{"formula": "wurtzite AlAs", "sg": "P63mc", "case": "[0001] axis strained uniaxially by +1%", "xc": "PBEsol", "lattice parameter a [Å]": 4.000, "unit-cell edge length c [Å]": 6.654, "crystallographic density Dx [g/cm^3]": 3.670, "mean nearest-neighbor separation [Å]": 2.460, "smallest first-neighbour distance of aluminum [Å]": 2.460, "distance from aluminum to the furthest atom in its first coordination sphere [Å]": 2.480, "lab value": "unstrained AlAs (zincblende, F-43m): density 3.76 g/cm³"}
{"formula": "tetragonal Zr2MoAg", "sg": "P4/mmm", "xc": "LAK", "DOS within ~0.2 eV of EF [states/eV per atom]": 0.790, "average Fermi velocity [10⁵ m/s]": 4.048}
{"formula": "La2NiGaO6", "sg": "C2/m", "case": "spins alternating (010) planes", "xc": "r2SCAN", "maximum spin magnetic moment on a single atom [μ_B]": 0.871, "energy with respect to the ferromagnetically initialized state [meV per Ni atom]": 12.42}
{"formula": "UPdCu4", "sg": "F-43m", "xc": "MACE-MPA-0 (machine-learned potential)", "formation energy from the elements [eV/atom]": -0.1}
{"formula": "orthorhombic CdZnTe2", "sg": "Fdd2", "xc": "HSE06", "volume [Å^3/atom]": 32}
{"formula": "CdHfO3", "sg": "R-3", "case": "on the lattice of ZnHfO3", "xc": "PBEsol", "CBM effective mass [mₑ]": 0.46}
{"formula": "monoclinic RbVP2O8", "sg": "C2/m", "xc": "PBEsol", "remark": "doubtful", "CBM effective mass [mₑ]": 1.30}
{"formula": "triclinic BaBiSe3", "sg": "P-1", "xc": "MACE-MPA-0 (machine-learned potential)", "lowest optical phonon frequency at Γ (imaginary shown as negative) [cm^-1]": -117.7}
{"formula": "YTe", "sg": "P-6m2", "xc": "LDA", "formation energy from the elements [eV/atom]": -1.4}
{"formula": "orthorhombic Co2Pt2NiAl5", "sg": "Amm2", "xc": "vdW-DF-cx", "calculated bandgap [eV]": 0.0}
{"formula": "orthorhombic LiNaTa2O6", "sg": "Amm2", "xc": "r2SCAN", "calculated minimum vertical band gap [eV]": 3.414}
{"formula": "Cr4TiC5", "sg": "R-3m", "xc": "PET-OMat-S (machine-learned potential)", "elastic constant C44 [GPa]": 186.0, "Poisson's ratio νH in the Hill approximation": 0.241, "polycrystalline longitudinal sound velocity [km/s]": 9.047, "transverse acoustic velocity vT in polycrystalline form [km/s]": 5.282, "Debye temperature derived from elastic moduli [K]": 845.8}
{"formula": "monoclinic Pd5Cd", "sg": "C2/m", "xc": "PET-OMat-S (machine-learned potential)", "remark": "without LO-TO splitting", "highest optical phonon frequency at Γ [cm^-1]": 199}
{"formula": "triple perovskite Ba3NiNb2O9", "case": "[11-20] axis strained uniaxially by -2.25%", "xc": "PBEsol", "remark": "doubtful", "CBM effective mass [mₑ]": 1.00}
{"formula": "monoclinic Mn2Ag2AsS6", "sg": "C2", "xc": "PBEsol", "calculated bandgap [eV]": 0.0}
{"formula": "Cu3Ag", "sg": "Pmmn", "xc": "r2SCAN", "crystallographic density Dx [g/cm^3]": 9.539, "mean nearest-neighbor separation [Å]": 2.559, "lattice parameter a [Å]": 4.280, "lattice parameter b [Å]": 5.264, "unit-cell edge length c [Å]": 4.613, "⟨dNN⟩ (Ag site, 12-fold coordination) [Å]": 2.654}
{"formula": "rhombohedral FeTlO3", "sg": "R-3", "case": "under +1.5% shear between [1-100] and [11-20]", "xc": "PBEsol", "net magnetic moment μ [μB/atom]": 0.0}
{"formula": "Fe5Al6", "sg": "Immm", "case": "+1% biaxial strain in the (010) plane, other dimensions held", "xc": "PBEsol", "DOS within ~0.4 eV of EF [states/eV per atom]": 0.890, "degree of spin polarisation around EF [%]": -40.55, "maximum spin magnetic moment on a single atom [μ_B]": 1.828, "mean biaxial stress (tension positive) [GPa]": 3.408}
{"formula": "rhombohedral V3Re3Sb2", "sg": "R32", "xc": "rSCAN", "DOS within ~0.2 eV of EF [states/eV per atom]": 0.710}
{"formula": "trigonal Ti2ZrSe5Te", "sg": "P3m1", "xc": "rev-vdW-DF2", "formation energy from the elements [eV/atom]": -1.1}
{"formula": "orthorhombic Au2InBi", "sg": "Pmmm", "xc": "r2SCAN", "lowest optical phonon frequency at Γ (imaginary shown as negative) [cm^-1]": 26.28}
{"formula": "tetragonal BaMn2Ge2", "sg": "I4/mmm", "case": "(110)-layered antiferromagnetic order", "xc": "PBEsol", "volume [Å^3/atom]": 20}
{"formula": "rhombohedral Si7C5Ge2", "sg": "R3m", "case": "at 1 GPa", "xc": "r2SCAN+rVV10", "lattice parameter a [Å]": 3.019, "unit-cell edge length c [Å]": 69.63, "crystallographic density Dx [g/cm^3]": 3.643, "mean nearest-neighbor separation [Å]": 1.953, "smallest first-neighbour distance of carbon [Å]": 1.853, "distance from carbon to the furthest atom in its first coordination sphere [Å]": 1.902}
{"formula": "monoclinic Bi2Ge2S7", "sg": "C2/m", "xc": "MACE-MPA-0 (machine-learned potential)", "remark": "without LO-TO splitting", "highest optical phonon frequency at Γ [cm^-1]": 328}